Task: estimate the DFT-PBEsol result for a (100)-oriented ZrWTe8 surface (space group P422) (6.5-Å-thick slab).
Answer: work function 4.69 eV

Q: What does WC give for a (100)-oriented PdZnAl4 surface (space group I422) (9.3-Å-thick slab) (remark: doubtful: it includes the strain energy of another functional's geometry)?
A: The surface energy is 1.30 J/m2.